Computed values

Within HSE06 hybrid DFT, Hf(Si)–Hf(Si) in β-silicon nitride in P6_3/m, #176 (charge -1, spin 1/2, about C1 symmetry, nucleus: Si with 4 N at 1.64 to 1.74 Å, 3.1 Å from the atom with the most spin) (remark: the isotropic part lacks core polarization) is found to have a principal ²⁹Si hyperfine value (smallest in size) of -59.1 MHz, a principal ²⁹Si hyperfine value (middle in size) of -59.2 MHz and a principal ²⁹Si hyperfine value (largest in size) of -68.7 MHz.
The point defect Mn(Si) in 3C-silicon carbide in F-43m, #216 (3C polytype, charge +1, spin 1, about Td symmetry, nucleus: Si with 4 C at 1.88 to 1.89 Å, 4.36 Å from the atom with the most spin, mean of 6 alike) was studied in HSE06 hybrid DFT (remark: may be spin-contaminated; the isotropic part lacks core polarization), where its principal ²⁹Si hyperfine value (smallest in size) equals -0.33 MHz, its principal ²⁹Si hyperfine value (middle in size) equals -0.38 MHz and its principal ²⁹Si hyperfine value (largest in size) equals -1.04 MHz.
Si on Ga's site next to Zn on Ga's site in β-Ga2O3 in C2/m (charge +1, spin 1/2, on the Ga site with 4 O at a mean 1.84 Å and the Ga site with 4 O at a mean 1.84 Å, about C1 symmetry, nucleus: Si with 4 O at 1.63 to 1.66 Å, part of the defect, 4.72 Å from the atom with the most spin) was studied in HSE06 hybrid DFT (remark: the isotropic part lacks core polarization), where its principal ²⁹Si hyperfine value (smallest in size) equals -0.10 MHz, its principal ²⁹Si hyperfine value (middle in size) equals 0.26 MHz and its principal ²⁹Si hyperfine value (largest in size) equals 0.30 MHz.
Te(Si)–O(i) in diamond cubic silicon (charge +1, spin 1/2, about Cs symmetry, nucleus: Si with 4 Si at 2.35 to 2.36 Å, 5.75 Å from the atom with the most spin, mean of 2 alike, the higher in isotropic coupling's size of 2 such) was studied in HSE06 hybrid DFT (remark: probably depends on the cell's size; the isotropic part lacks core polarization), where its principal ²⁹Si hyperfine value (smallest in size) equals -22.0 MHz, its principal ²⁹Si hyperfine value (middle in size) equals -22.0 MHz and its principal ²⁹Si hyperfine value (largest in size) equals -23.2 MHz.
Within HSE06 hybrid DFT, N(O)–Si(Zr) in monoclinic zirconium dioxide (charge +2, spin 1/2, on the O site with 3 Zr at a mean 2.09 Å, about C1 symmetry, nucleus: Si with 4 O at 1.71 to 1.79 Å and 1 N at 1.84 Å, part of the defect, 1.84 Å from the atom with the most spin) (remark: the isotropic part lacks core polarization) is found to have a principal ²⁹Si hyperfine value (smallest in size) of 22.2 MHz, a principal ²⁹Si hyperfine value (middle in size) of 24.1 MHz and a principal ²⁹Si hyperfine value (largest in size) of 24.8 MHz.
The point defect Fe(Si) in zinc-blende Si0.5Ge0.5 in F-43m, #216 (an ordered alloy, charge -2, spin 2, about Td symmetry, nucleus: Si with 4 Ge at 2.39 to 2.41 Å, 7.87 Å from the atom with the most spin, mean of 12 alike) was studied in HSE06 hybrid DFT (remark: the isotropic part lacks core polarization), where its principal ²⁹Si hyperfine value (smallest in size) equals -0.83 MHz, its principal ²⁹Si hyperfine value (middle in size) equals -0.85 MHz and its principal ²⁹Si hyperfine value (largest in size) equals -1.61 MHz.
Ca on Al's site next to Si on Al's site in α-Al2O3 in R-3c (charge +2, spin 1, about C1 symmetry, nucleus: Si with 6 O at 1.80 to 1.84 Å, part of the defect, 5.28 Å from the atom with the most spin) was studied in HSE06 hybrid DFT (remark: the isotropic part lacks core polarization), where its principal ²⁹Si hyperfine value (smallest in size) equals 0.05 MHz, its principal ²⁹Si hyperfine value (middle in size) equals 0.24 MHz and its principal ²⁹Si hyperfine value (largest in size) equals 0.37 MHz.
Within HSE06 hybrid DFT, B(Si)–B(Si) in hafnium silicate in I4_1/amd, #141 (charge -1, spin 1/2, about C1 symmetry, nucleus: Si with 4 O at 1.62 to 1.63 Å, 3.21 Å from the atom with the most spin) (remark: this charge is never the stable one; the isotropic part lacks core polarization) is found to have a principal ²⁹Si hyperfine value (smallest in size) of 0.12 MHz, a principal ²⁹Si hyperfine value (middle in size) of 1.15 MHz and a principal ²⁹Si hyperfine value (largest in size) of 1.29 MHz.
The point defect Co(Si) in disilicon dinitride oxide in Cmc2_1, #36 (charge -2, spin 3/2, about C1 symmetry, nucleus: Si with 1 O at 1.64 Å and 3 N at 1.65 to 1.75 Å, 3.16 Å from the atom with the most spin) was studied in HSE06 hybrid DFT (remark: the isotropic part lacks core polarization), where its principal ²⁹Si hyperfine value (smallest in size) equals -0.16 MHz, its principal ²⁹Si hyperfine value (middle in size) equals -0.76 MHz and its principal ²⁹Si hyperfine value (largest in size) equals -1.57 MHz.
Within HSE06 hybrid DFT, Be(B)–Si(B) in h-boron nitride (at the measured lattice, charge -1, spin 1/2, about C1 symmetry, nucleus: Si with 3 N at 1.66 to 1.70 Å, part of the defect and with the most spin) (remark: this charge is never the stable one; the isotropic part lacks core polarization) is found to have a principal ²⁹Si hyperfine value (smallest in size) of -628 MHz, a principal ²⁹Si hyperfine value (middle in size) of -629 MHz and a principal ²⁹Si hyperfine value (largest in size) of -802 MHz.